{"compound": "hexagonal ordered Sr₀.₅Ca₀.₅P", "space_group": "P6̄2m", "system": "p-type conduction", "method": "r2SCAN+SOC", "remark": "The undoped crystal's own electrons and holes change the coefficient by 10 μV/K or more up to 10¹⁹ per cm³ at 900 K, and the second set's often at heavier doping and lower temperature too. Those values hang on the gap, and on giving electrons and holes the same relaxation time. r2SCAN usually makes a gap too narrow. HSE06 gives these bands a gap of 1.11 eV", "S at carrier concentration 1e+18 cm⁻³ and T = 600 K [μV/K]": 567, "S at carrier concentration 1e+19 cm⁻³ and T = 600 K [μV/K]": 379, "S at carrier concentration 1e+20 cm⁻³ and T = 600 K [μV/K]": 194, "S at carrier concentration 1e+21 cm⁻³ and T = 600 K [μV/K]": 63}
{"compound": "cubic strontium chloride", "system": "conduction electrons", "method": "HSE06+SOC", "S at carrier concentration 1e+18 cm⁻³ and T = 600 K [μV/K]": -535, "S at carrier concentration 1e+19 cm⁻³ and T = 600 K [μV/K]": -345, "S at carrier concentration 1e+20 cm⁻³ and T = 600 K [μV/K]": -197, "S at carrier concentration 1e+21 cm⁻³ and T = 600 K [μV/K]": -89}